First-principles data

Task: estimate the TASK result for SnCdF6 (R-3).
Answer: theoretical offset of the lowest direct gap above the band gap from the TASK meta-GGA 0.00 eV

Task: estimate the TASK result for Sn2BF7 (P213).
Answer: theoretical offset of the lowest direct gap above the band gap from the TASK meta-GGA 0.00 eV

Q: What does TASK give for Th2HfTaON5 (Pc)?
A: The theoretical offset of the lowest direct gap above the band gap from the TASK meta-GGA is 0.07 eV.

Task: estimate the TASK result for WMgLaBaO5N (P1).
Answer: theoretical offset of the lowest direct gap above the band gap from the TASK meta-GGA 0.20 eV

Task: estimate the TASK result for wadsleyite (Mg2SiO4) (Imma).
Answer: theoretical offset of the lowest direct gap above the band gap from the TASK meta-GGA 0.01 eV

Q: What does TASK give for ordered BeGe0.5Si0.5N2 (Pc)?
A: The theoretical offset of the lowest direct gap above the band gap from the TASK meta-GGA is 0.00 eV.

Q: What does TASK give for AlPO4 (Cmcm)?
A: The theoretical offset of the lowest direct gap above the band gap from the TASK meta-GGA is 0.12 eV.

Q: What does TASK give for LaYCoAlO6 (Pc)?
A: The theoretical offset of the lowest direct gap above the band gap from the TASK meta-GGA is 0.00 eV.

Q: What does TASK give for Sc3GaO6 (Ia-3)?
A: The theoretical offset of the lowest direct gap above the band gap from the TASK meta-GGA is 0.00 eV.

Q: What does TASK give for BeGeB2N4 (I-4)?
A: The theoretical offset of the lowest direct gap above the band gap from the TASK meta-GGA is 0.00 eV.

Task: estimate the TASK result for AlIr2Ta2Sb (I-42d).
Answer: theoretical offset of the lowest direct gap above the band gap from the TASK meta-GGA 0.00 eV

Q: What does TASK give for L21 AlTaFe2?
A: The theoretical offset of the lowest direct gap above the band gap from the TASK meta-GGA is 0.05 eV.

Q: What does TASK give for MgSc2Ga2O7 (P63mc)?
A: The theoretical offset of the lowest direct gap above the band gap from the TASK meta-GGA is 0.07 eV.

Task: estimate the TASK result for Sn5Ga3Ir8Ta8Li3 (R3m).
Answer: theoretical offset of the lowest direct gap above the band gap from the TASK meta-GGA 0.00 eV

Q: What does TASK give for LiB2PN4 (I-42m)?
A: The theoretical offset of the lowest direct gap above the band gap from the TASK meta-GGA is 0.21 eV.

Q: What does TASK give for ordered Hf0.75Zr0.25O2 (I-42m)?
A: The theoretical offset of the lowest direct gap above the band gap from the TASK meta-GGA is 0.02 eV.

Q: What does TASK give for HgZrO3 (R-3c)?
A: The theoretical offset of the lowest direct gap above the band gap from the TASK meta-GGA is 0.00 eV.